According to rVV10, SnPbCd₂Br₄I₄ [P-1] (+2.25% (100) biaxial strain, out-of-plane dimension fixed) has a me* of 0.34 m_0. According to r²SCAN+D3(BJ), C₆H₆BIO₂ [P-1] (P = 0.5 GPa) has a me* of 1.74 m_0. According to r²SCAN+rVV10, As4S3Te3 [Cm] has a me* of 0.24 m_0. According to AM05, Li4OBr2 [I4/mmm] (+1% biaxial strain in the (110) plane) has a me* of 0.41 m_0. According to rev-vdW-DF2, AlBN2 [Pmm2] (at 8 GPa) has a me* of 0.57 m_0. At the r2SCAN level, C₁₆H₁₆N₂S₄ [P-1] (remark: doubtful) shows a me* of 3.91 m_0. At the HSE06 level, LaTlS2 [Imma] shows a me* of 0.64 m_0. At the LDA level, a two-dimensional crystal of GeSb₂Te₄ (+1% uniaxial strain along the shortest lattice vector) (remark: doubtful: the gap is so narrow that the bands may be inverted) shows a me* of 0.09 m_0. At the HISS level, C₄H₁₀N₂O₄ [Pccn] (-2% (010) biaxial strain) shows a me* of 2.91 m_0. At the r2SCAN level, CsLaPbF6 [P31c] (P3 order with 100% unlike pairs) shows a me* of 2.51 m_0. At the r2SCAN level, Lu3CuSiSe7 [P63] (on the lattice of La3CuSiSe7) (remark: doubtful) shows a me* of 0.44 m_0. At the r2SCAN level, α-Bi2O3 [P21/c] (remark: doubtful) shows a me* of 1.04 m_0. According to r2SCAN, Ca3Ir2O6 [R-3c] has a me* of 1.50 m_0. According to rVV10, C₂H₆Hg [P2₁/c] (+2.25% shear, axes [001] and [010]) has a me* of 0.79 m_0. According to AM05, CsLi₂I₃ [P-4m2] has a me* of 0.32 m_0. At the rMS-RPBEl level, BaPb2Te3 [P-3m1] shows a me* of 0.20 m_0. At the mBEEF level, C2F3N [Cmc21] (at 3 GPa) shows a me* of 2.04 m_0. According to LDA, CuNCO [Cm] has a me* of 1.55 m_0. According to r2SCAN, BeSe [P6₃/mmc] has a me* of 0.38 m_0. According to PBEsol, LaYSc₂O₆ [P4/mmm] has a me* of 0.58 m_0. According to r2SCAN, Ca₃SrTa₂O₉ [P-3m1] has a me* of 0.65 m_0. At the MS-B86bl level, Sc₃GaAl₄N₈ [Cm] (-1% (010) biaxial strain) shows a me* of 0.33 m_0. According to r2SCAN, SrAg2GeS4 [Pmn21] (+3% biaxial strain in the (100) plane) has a me* of 0.23 m_0. According to LDA, Ti₃Pt₂NiSi₃ [P3m1] (remark: doubtful: the result may have an error that comes from the set-up or the analysis) has a me* of 0.82 m_0.